{"compound": "ZnSiSb2", "space_group": "I-42d", "system": "Zn on Si's site, in the growth that favours it most", "method": "r2SCAN+rVV10 with HSE06 band edges", "remark": "further charges may be stable", "E_form (E_F at midgap) [eV]": -0.26}
{"compound": "HgS₂Zn", "space_group": "P4̄m2, #115", "system": "F incorporated on the S sublattice (F_{S}), growth conditions most conducive to defect formation", "method": "r2SCAN with HSE06 band edges", "E_form (E_F at midgap) [eV]": 0.59}
{"compound": "AlCOSc", "space_group": "P6₃mc, #186", "system": "Pr incorporated on the Sc sublattice (Pr_{Sc}), growth conditions most conducive to defect formation", "method": "r2SCAN with HSE06 band edges", "E_form (E_F at midgap) [eV]": 1.14}
{"compound": "magnesium selenite (MgSeO₃)", "space_group": "Pnma, #62", "system": "F incorporated on the O sublattice (F_{O}), 8d (0.18, 0.08, 0.36), at the defect's most favourable chemical potentials", "method": "r2SCAN with HSE06 band edges", "E_form (E_F at midgap) [eV]": 1.83}